Calculated properties

HSE06 gives a missing calcium atom in orthorhombic Ca₃MgO₄ (Cmmm) (2a (0, 0, 0)) (remark: further charges may be stable) a transition level ε(+2/-2) measured from the VBM of 0.71 eV and a transition level ε(+2/-2) measured down from the CBM of 4.90 eV. r²SCAN with HSE06 band edges predicts that an arsenic atom occupying a selenium lattice site in sulvanite-type copper vanadium selenide (remark: further charges may be stable) has an acceptor ionization energy (0/-1) of 0.31 eV and a transition level ε(0/-1) measured down from the CBM of 1.42 eV. HSE06 gives the complex formed by a substitutional silicon dopant and a substitutional arsenic dopant in diamond (carbon) a transition level ε(+1/-1) measured from the VBM of 4.54 eV and a transition level ε(+1/-1) measured down from the CBM of 0.77 eV. HSE06 gives interstitial oxygen in monoclinic LuNbO₄ (lutetium niobate) (P2/c) (remark: further charges may be stable) a transition level ε(+2/0) measured from the VBM of 0.78 eV, a transition level ε(+2/0) measured down from the CBM of 4.19 eV, a transition level ε(0/-2) measured from the VBM of 2.66 eV and a transition level ε(0/-2) measured down from the CBM of 2.31 eV. DD-RSH-CAM gives a lithium atom occupying a zinc lattice site in orthorhombic HgZnS₂ (Pmn2₁) (remark: further charges may be stable) a transition level ε(+2/-1) measured from the VBM of 0.09 eV and a transition level ε(+2/-1) measured down from the CBM of 1.80 eV. HSE06 predicts that a tin atom occupying an antimony lattice site in monoclinic KSb (P2₁/c) (4e site (0.32, 0.17, 0.62)) has an acceptor ionization energy (0/-1) of 0.80 eV and a transition level ε(0/-1) measured down from the CBM of 0.43 eV. r²SCAN predicts that B on Be's site next to Li on Be's site in wurtzite BeO (P63mc) has a transition level ε(+1/0) measured from the VBM of -0.16 eV and a transition level ε(0/-2) measured from the VBM of 7.16 eV. HSE06 gives a carbon atom occupying an oxygen lattice site in triclinic Au₃ScO₆ (P1̄) (crystallographic site 2i, (x, y, z) = (0.18, 0.14, 0.65)) (remark: further charges may be stable) an acceptor ionization energy (0/-1) of 1.52 eV, a transition level ε(0/-1) measured down from the CBM of 1.02 eV, a transition level ε(-1/-2) measured from the VBM of 2.10 eV and a transition level ε(-1/-2) measured down from the CBM of 0.43 eV.